Calculated properties

Calculations on substitutional Sc on the Sn site in rutile tin(IV) oxide (charge -1) with r2SCAN (remark: such values missed their lab check, which had only other elements) yield an initial-state Sn 3d binding-energy shift from the perfect crystal (mean over 2 atoms 3.2 Å from the defect's centre) of -0.49 eV and an initial-state Sn 3d binding-energy shift from the perfect crystal (mean over 3 atoms 3.7 Å from the defect's centre) of -0.37 eV. Calculations on the initial uptake of W(CO)6 with no inhibitor on bare TiN(100) versus amorphous Al2O3 with 7.2 OH per nm² (precursor at 10 Pa) with transition-state theory on optB88-vdW//r²SCAN+rVV10 (no better than guessing on published processes) (remark: r2SCAN+rVV10 missed its lab check on sticking probabilities; first steps on ideal surfaces, not a film's selectivity; one patch of a glass that a learned potential made; the limits are for a further step that takes 1 s or no time; the slab has a lower form; this approach missed its lab check on selectivity) yield a lower limit of log10 of the uptake rate on TiN(100) over that on Al2O3 (150 °C) of 7.7, a lower limit of log10 of the uptake rate on TiN(100) over that on Al2O3 (250 °C) of 3.5, a lower limit of log10 of the uptake rate on TiN(100) over that on Al2O3 (350 °C) of 0.6, a upper limit of log10 of the uptake rate on TiN(100) over that on Al2O3 (150 °C) of 10.2, a upper limit of log10 of the uptake rate on TiN(100) over that on Al2O3 (250 °C) of 9.1 and a upper limit of log10 of the uptake rate on TiN(100) over that on Al2O3 (350 °C) of 8.3. Calculations on the aqueous-phase ligand exchange equilibrium [Ga(H<sub>2</sub>O)<sub>6</sub>]³⁺ + C<sub>3</sub>H<sub>4</sub>N<sub>2</sub> ⇄ [Ga(C<sub>3</sub>H<sub>4</sub>N<sub>2</sub>)(H<sub>2</sub>O)<sub>5</sub>]³⁺ + H<sub>2</sub>O (ligand, in any protonation state: imidazole) with DLPNO-CCSD(T)/CBS//B3LYP-D4 plus ωB97M-V/SMD solvation with no outer waters (remark: the same calculation in ωB97M-V/SMD missed its lab check; the method's mean absolute error on like measurements is 9.5 log units) yield a log10 of the binding constant at 25 °C of 6.8. With r²SCAN ΔSCF on HSE06 geometries, we obtain for an Al atom (bonded to 1 O at 1.81 Å and 3 N at 1.89 to 1.91 Å; 0.8 Å into the Al0.25Ga0.75N from the interface at the Ga face (0001) of Al0.25Ga0.75N) in a stack of Al<sub>2</sub>O<sub>3</sub> on (0001) Al<sub>0.25</sub>Ga<sub>0.75</sub>N (remark: atoms' shifts narrowly missed their lab check; one small model of the interface; the glass has partly ordered; the frozen core made Al's shifts 12% off in test molecules) a core-level Al 2p binding-energy shift (relative to the mean line inside the Al0.25Ga0.75N) of 0.32 eV.